| compound | space group | system | method | remark | top zone-centre optical mode [cm-1] |
|---|---|---|---|---|---|
| Na₂Pd₃O₄ | No. 71 | +2% strain applied along the [001] axis | PBEsol | without LO-TO splitting | 566 |
| LiCaYF₆ | No. 143 | - | r2SCAN | without LO-TO splitting | 443 |
| Zr₂WRh | No. 123 | - | PBEsol | without LO-TO splitting | 239 |
| δ′-Ti₂N | - | +1% isotropic strain within the (001) plane | PET-OMat-S (machine-learned potential) | without LO-TO splitting | 612 |